Simulation summary

compound; space group; system; theory; remark; result; experiment
MoWO3; R3c; -; DFT (PBEsol); -; "transverse speed of sound in a polycrystal 4.133 km/s; elastic Debye temperature 626.5 K"; -
HfMgB4; P6/mmm; 2 + 2 superlattice; HSE12s; -; density of states within about 0.4 eV of the Fermi level 0.117 states/eV per atom; -
Al4SnSiSe2; I-4; -; DFT-LDA; -; formation energy -0.2 eV/atom; -
Bi3SbSe6; R3m; -; HSE06+D3(BJ); -; volume 27 Å³/atom; -
VNbCSn; P-3m1; -; HSE06 hybrid DFT; -; density of states within about 0.2 eV of the Fermi level 0.409 states/eV per atom; -
χ-WCo3; -; -1% uniaxial strain along [0001]; HSE06 hybrid DFT; -; theoretical band gap 0.0 eV; -
Pb2In2STe4; P-3m1; -; HSE06 hybrid DFT; doubtful: it includes the strain energy of another functional's geometry; formation energy -0.4 eV/atom; -
TaGeSb; P4/nmm; -; r2SCAN+rVV10; -; density of states within about 0.2 eV of the Fermi level 0.270 states/eV per atom; -
K2NaI3; Immm; -; HSE06 hybrid DFT; -; volume 42 Å³/atom; -
Ti2CuIn; P4/mmm; -; DFT (PBEsol); -; theoretical band gap 0.0 eV; -
CaZrIr2; P4/mmm; -3% biaxial strain in the (001) plane; MACE-MPA-0 (machine-learned potential); -; lowest optical phonon at the zone centre (negative if imaginary) 77.39 cm⁻¹; -
Ta5VCN2; P3m1; -; DFT (PBEsol); -; resistivity at 300 K 28 μΩ cm; -
Sr2TiGeO6; Fm-3m; -; HISS; -; elastic Debye temperature 715.8 K; -
Al3BN2P2; P-4m2; +2.4% biaxial strain in the (001) plane, other dimensions held; DFT (PBEsol); without LO-TO splitting; highest zone-center phonon 681 cm-1; -
Zr4SiGe3Te2Se2; Fmm2; -; MACE-MPA-0 (machine-learned potential); doubtful: it relaxed to a cell whose proportions differ from the given one's by over 8%; volume 20 Å³/atom; -
ZrNbMo4; P-3m1; -; DFT (PBEsol); -; "density of states within about 0.2 eV of the Fermi level 0.647 states/eV per atom; shear modulus (Hill average) 75.96 GPa; Young's modulus (Hill average) 204.4 GPa; elastic constant C11 324.3 GPa; elastic constant C12 160.9 GPa; elastic constant C13 188.6 GPa"; -
BeCdPb2Bi4; I-4; -; HSE06 hybrid DFT; -; theoretical band gap 0.0 eV; -
cubic Hf3N4; I-43d; -; r2SCAN meta-GGA; -; static dielectric constant 41; Hf3N4 (amorphous): static permittivity 30 (film, grown by atomic layer deposition)
BSiPN4; R3; +1.5% biaxial strain in the (10-10) plane; r2SCAN+D4; -; static dielectric constant 6; -
yttrium monoaluminate; Imma; -2% uniaxial strain along [100]; PET-MAD-S 1.6 (machine-learned potential); -; "energy relative to the unstrained cell 4.710 meV/atom; uniaxial stress, positive in tension -7.574 GPa"; -
Ba2CaMgZn2Se6; C2/m; -; HSE06 hybrid DFT; doubtful: it includes the strain energy of another functional's geometry; formation energy -1.6 eV/atom; -
Al6PSb5; P3m1; -; TASK; -; hole mass (harmonic mean over directions) 0.302 m_e; -
Ga2AlBAs4; P3m1; on the lattice of Ga2AlBP4; r2SCAN meta-GGA; without LO-TO splitting; highest zone-center phonon 684 cm-1; -
ordered MgS0.4Te0.6; I-4m2; +3.6% shear strain between [110] and [001]; r2SCAN meta-GGA; without LO-TO splitting; highest zone-center phonon 329 cm-1; -